First-principles data

Calculations on CdAu<sub>2</sub>GeTe<sub>4</sub> [Fmm2] with GGA-PBEsol yield a volume of 31 Å³ per atom. With RPA@r2SCAN, we obtain for VNi2 [I4/mmm] an energy of formation of -0.2 eV per atom. With MACE-MPA-0 (machine-learned potential), we obtain for IrCs<sub>2</sub>Br<sub>5</sub> [P4/mmm] (remark: without LO-TO splitting) a top optical phonon of 179 cm⁻¹. Calculations on NbTa<sub>3</sub>Na<sub>4</sub>O<sub>12</sub> [Im-3m] with SevenNet-0 (machine-learned potential) yield a lowest optical phonon at the zone centre (negative if imaginary) of -110.8 cm⁻¹.